First-principles data

Si(100)-(2×1), with one H on each dimer atom, etch step (*Si)SiCl3 → *SiCl + SiCl2(g) (SiCl2 leaving; once the site has reacted with 2 HCl), 1.18 nm² cell / transition-state theory on rev-vdW-DF2//r2SCAN+rVV10 (remark: r2SCAN+rVV10 missed its lab check on barriers; the products lie above the transition state) / log10 of the rate constant of crossing the barrier in s⁻¹ (25 °C): -10.4 / log10 of the rate constant of crossing the barrier in s⁻¹ (250 °C): -0.1 / log10 of the rate constant of crossing the barrier in s⁻¹ (600 °C): 5.4